First-principles data

Zr9C8Sb2 (R-3m) | DFT (r2SCAN) | formation energy from the elements: -0.93 eV/atom
AlO(NO3) (I-4) | r2SCAN+rVV10 | formation energy from the elements: -1.49 eV/atom
InRhVO6 (P-1) | DFT (r2SCAN) | formation energy from the elements: -1.77 eV/atom
needle-like SrHfSe3 (Pnma) | r2SCAN+rVV10 | formation energy from the elements: -1.86 eV/atom
MnGa3 (P42/mnm) | DFT (r2SCAN) | formation energy from the elements: -0.09 eV/atom
CaCr2Se4 (Fd-3m) | r2SCAN+rVV10 | formation energy from the elements: -1.12 eV/atom
CrGe2 (P4/mmm) | DFT (r2SCAN) | formation energy from the elements: 0.10 eV/atom
Lu2Sc7N9 (R-3) | hybrid DFT (HSE06) | formation energy from the elements: -2.00 eV/atom
Ba4Ca3MgSi4 (Pm) | DFT (r2SCAN) | formation energy from the elements: -0.50 eV/atom
Zn3InGaN4 (Pm) | DFT (r2SCAN) | formation energy from the elements: -0.15 eV/atom
half-Heusler LiCaAs (F-43m) | hybrid DFT (HSE06) | formation energy from the elements: -1.07 eV/atom
CoIr (P-6m2) | DFT (r2SCAN) | formation energy from the elements: 0.01 eV/atom